First-principles data

ωB97M-V/SMD//B3LYP-D4 run on second transition state (TS2) for breaking the Si-N bond of the Si3N4 model cluster Si(NH₂)₂F-NHSiH₃ with NH₃ in water, 3 further explicit waters, etchant at 1 mol/L, associative path; at this point: H transfer finished: Si–N(leaving group) Wiberg bond index = 0.73, IAO atomic charge at the Si centre = 1.78 e, net atomic charge of the leaving N from IAO population analysis = -1.18 e
ωB97M-V/SMD//B3LYP-D4 run on fourth intermediate in the aqueous cleavage of the Si-N bond of Si(NH2)F2-NH2 (a cluster model of silicon nitride) by H3PO4, 3 further explicit waters, etchant at 1 mol/L, associative path; at this point: adduct finished: Si–N(leaving group) Wiberg bond index = 0.50, IAO atomic charge at the Si centre = 1.97 e, net atomic charge of the leaving N from IAO population analysis = -0.77 e, bond order (Wiberg) of the new Si–O linkage = 0.70
ωB97M-V/SMD//B3LYP-D4 run on intermediate in the aqueous cleavage of the Si-N bond of Si(NHSiH3)2(OH)-NHSiH3 (a cluster model of silicon nitride) by HF with acetic acid, 3 further explicit waters, etchant at 1 mol/L, its parts already together, associative path; at this point: adduct finished: Si–N(leaving group) Wiberg bond index = 0.37, IAO atomic charge at the Si centre = 1.79 e, net atomic charge of the leaving N from IAO population analysis = -0.94 e, bond order (Wiberg) of the new Si–F linkage = 0.47
ωB97M-V/SMD//B3LYP-D4 run on the second intermediate in the aqueous cleavage of the Si-N bond of Si(NH2)2(OH)-NHSiH3 (a cluster model of silicon nitride) by acetic acid, 3 further explicit waters, etchant at 1 mol/L, associative path; at this point: adduct finished: Si–N(leaving group) Wiberg bond index = 0.75, IAO atomic charge at the Si centre = 1.77 e, net atomic charge of the leaving N from IAO population analysis = -1.18 e
ωB97M-V/SMD//B3LYP-D4 run on the second transition state in the aqueous cleavage of the Si-N bond of Si(SiH3)(NH2)2-NHSiH3 (a cluster model of silicon-rich nitride) by H3PO4, 3 further explicit waters, etchant at 1 mol/L, associative path; at this point: 2 H transfers finished: Si–N(leaving group) Wiberg bond index = 0.80, IAO atomic charge at the Si centre = 1.37 e, net atomic charge of the leaving N from IAO population analysis = -1.16 e
ωB97M-V/SMD//B3LYP-D4 run on first transition state in the aqueous cleavage of the Si-N bond of Si(NH2)2(OH)-NHSiH3 (a cluster model of silicon nitride) by acetic acid, 3 further explicit waters, etchant at 1 mol/L, associative path; at this point: Si-O forms finished: Si–N(leaving group) Wiberg bond index = 0.78, IAO atomic charge at the Si centre = 1.78 e, net atomic charge of the leaving N from IAO population analysis = -1.19 e, Si-O Wiberg bond order (forming bond) = 0.19
ωB97M-V/SMD//B3LYP-D4 run on third transition state in the aqueous cleavage of the Si-N bond of Si(NH2)(OH)2-NH2 (a cluster model of silicon nitride) by F⁻, 3 further explicit waters, etchant at 1 mol/L, associative path; at this point: H transfer finished: Si–N(leaving group) Wiberg bond index = 0.35, IAO atomic charge at the Si centre = 1.83 e, net atomic charge of the leaving N from IAO population analysis = -0.77 e
ωB97M-V/SMD//B3LYP-D4 run on the first intermediate in the aqueous cleavage of the Si-N bond of Si(NHSiH3)2(OH)-NHSiH3 (a cluster model of silicon nitride) by water (helped by NH3), 3 further explicit waters, etchant at 1 mol/L, associative path; at this point: adduct finished: Si–N(leaving group) Wiberg bond index = 0.74, IAO atomic charge at the Si centre = 1.73 e, net atomic charge of the leaving N from IAO population analysis = -1.17 e
ωB97M-V/SMD//B3LYP-D4 run on first transition state in the aqueous cleavage of the Si-N bond of Si(NH2)2F-NHSiH3 (a cluster model of silicon nitride) by acid hydrolysis with H3O⁺, 2 further explicit waters, etchant at 1 mol/L, associative path; at this point: Si-O forms finished: Si–N(leaving group) Wiberg bond index = 0.83, IAO atomic charge at the Si centre = 1.90 e, net atomic charge of the leaving N from IAO population analysis = -1.20 e, Si-O Wiberg bond order (forming bond) = 0.05
ωB97M-V/SMD//B3LYP-D4 run on second transition state in the aqueous cleavage of the Si-N bond of Si(NH2)3-NH2 (a cluster model of silicon nitride) by F⁻, 3 further explicit waters, etchant at 1 mol/L, associative path; at this point: H transfer finished: Si–N(leaving group) Wiberg bond index = 0.52, IAO atomic charge at the Si centre = 1.75 e, net atomic charge of the leaving N from IAO population analysis = -0.90 e
ωB97M-V/SMD//B3LYP-D4 run on second transition state in the aqueous cleavage of the Si-N bond of Si(NH2)2-NH in the ring Si(NH2)2NH(SiH2NH) (a cluster model of silicon nitride) by HF, 3 further explicit waters, etchant at 1 mol/L, associative path; at this point: H transfer finished: Si–N(leaving group) Wiberg bond index = 0.48, IAO atomic charge at the Si centre = 1.78 e, net atomic charge of the leaving N from IAO population analysis = -1.08 e
ωB97M-V/SMD//B3LYP-D4 run on second intermediate in the aqueous cleavage of the Si-N bond of Si(NH2)3-NHSi(NH2)3 (a cluster model of silicon nitride) by F⁻, 3 further explicit waters, etchant at 1 mol/L, associative path; at this point: adduct finished: Si–N(leaving group) Wiberg bond index = 0.40, IAO atomic charge at the Si centre = 1.75 e, net atomic charge of the leaving N from IAO population analysis = -0.97 e, bond order (Wiberg) of the new Si–F linkage = 0.47
ωB97M-V/SMD//B3LYP-D4 run on the second transition state in the aqueous cleavage of the Si-N bond of SiCl(OH)2-NHSiH3 (a cluster model of nitride with leftover Cl) by HF with H3O⁺, 3 further explicit waters, etchant at 1 mol/L, its parts already together, associative path; at this point: Si-N breaks finished: Si–N(leaving group) Wiberg bond index = 0.20, IAO atomic charge at the Si centre = 1.78 e, net atomic charge of the leaving N from IAO population analysis = -0.99 e
ωB97M-V/SMD//B3LYP-D4 run on the first transition state in the aqueous cleavage of the Si-N bond of Si(NHSiH3)2(OH)-NHSiH3 (a cluster model of silicon nitride) by NH3, 3 further explicit waters, etchant at 1 mol/L, associative path; at this point: Si-N forms finished: Si–N(leaving group) Wiberg bond index = 0.45, IAO atomic charge at the Si centre = 1.74 e, net atomic charge of the leaving N from IAO population analysis = -0.93 e, Si-N Wiberg bond order (forming bond) = 0.17
ωB97M-V/SMD//B3LYP-D4 run on intermediate in the aqueous cleavage of the Si-N bond of Si(OH)3-NH2 (a cluster model of silicon nitride) by acid hydrolysis with H3O⁺, 2 further explicit waters, etchant at 1 mol/L, associative path; at this point: adduct finished: Si–N(leaving group) Wiberg bond index = 0.45, IAO atomic charge at the Si centre = 1.88 e, net atomic charge of the leaving N from IAO population analysis = -0.77 e
ωB97M-V/SMD//B3LYP-D4 run on fifth intermediate in the aqueous cleavage of the Si-N bond of Si(NH2)3-NH2 (a cluster model of silicon nitride) by H3PO4 with H3O⁺, 3 further explicit waters, etchant at 1 mol/L, its parts already together, associative path; at this point: adduct finished: Si–N(leaving group) Wiberg bond index = 0.67, IAO atomic charge at the Si centre = 1.72 e, net atomic charge of the leaving N from IAO population analysis = -0.99 e